a-InGaZnO4 obtained at a quenching rate of 270 K ps⁻¹, Ga atom (bonded to 4 O; 3.62 Å from the defect) at interstitial H (charge +1; as a hydroxyl; nearest metals Ga at 2.4 Å, Zn at 2.6 Å, Ga at 2.6 Å, In at 2.7 Å and In at 2.7 Å) by r2SCAN (remark: such values missed their lab check; a learned potential made the glass) -> C_Q (e²qQ/h) of ⁷¹Ga 20.3 MHz, EFG asymmetry parameter η 0.59
gas-phase reaction Hf(NHEt)(NMe2)3 → HfH(NMe2)3 + HN=CHMe by ωB97M(2)//PBE0-D3(BJ) (remark: not checked against measurements; the saddle lies below the separated products) -> enthalpy of activation at 298 K (one step) 156.3 kJ mol⁻¹
Ag self-diffusion along the Σ17 (410)[001] symmetric tilt grain boundary in fcc Ag by r2SCAN (remark: this method missed its lab check) -> activation energy for diffusion along [001] (including any defect formation energy) 0.20 eV, activation energy for diffusion along [1-40] (including any defect formation energy) 0.77 eV
amorphous Si3N4 film surface (4.3 NH2/nm² and 4.3 NH/nm²) against amorphous SiO2 film surface (4.1 OH/nm²), initial uptake of HfCl4 after the inhibitor acetylacetone (enol) (100 Pa; a full layer wherever it stays), partial pressure of the precursor: 10 Pa by transition-state theory on optB88-vdW//r²SCAN+rVV10 (no better than guessing on published processes) (remark: r2SCAN+rVV10 missed its lab check on sticking probabilities; first steps on ideal surfaces, not a film's selectivity; one patch of a glass that a learned potential made; the limits are for a further step that takes 1 s or no time; the slab has a lower form; this approach missed its lab check on selectivity; uptake on Si3N4 may be too high) -> lower limit of lg(r_Si3N4/r_SiO2) at 150 °C -24.9, log10 of the Si3N4/SiO2 uptake rate ratio, upper limit, at 150 °C 0.0
amorphous In-Zn oxide (In:Zn = 1:2), Zn atom (bonded to 4 O; 3.91 Å from the defect) at interstitial H (charge -1; as a hydroxyl; nearest metals Zn at 2.3 Å, Zn at 2.4 Å, Zn at 2.5 Å, In at 2.8 Å and Zn at 3.0 Å) by LAK on r²SCAN geometries (remark: such values missed their lab check; a learned potential made the glass; metals trap two of the electrons, and in HSE06 such forms are almost never as stable as charge +1) -> C_Q(⁶⁷Zn) 23.6 MHz
α-Ga2O3 in #167, P_Ga center, net charge +2 e by PBEsol -> P–O interatomic distance (3 closest O neighbours) 1.69 angstrom, k_stretch(P–O) for the 3 nearest O atoms 7.6 eV/Å², interatomic distance r between P and its 4th–6th closest O atoms 1.84 angstrom, P–O stretching force constant for the 4th to 6th nearest O atoms -0.3 eV/Å²
single Cu atom on suspended pristine single-layer h-BN, 2% biaxial tension applied, as-landed position, N_sheet = 72 with PBC by HSE06+rVV10 on r²SCAN+rVV10 geometries -> HOMO energy relative to the vacuum level on the atom's side -4.17 eV, LUMO level, with the atom-side vacuum level as zero -2.31 eV
dissociation of SiH2I* into SiHI* and H* on the Si-terminated TiSi(210) surface (lattice parameters b < c < a) by r²SCAN+rVV10//rev-vdW-DF2 (remark: not checked against measurements) -> reaction energy for separately adsorbed reactants and products 0.10 eV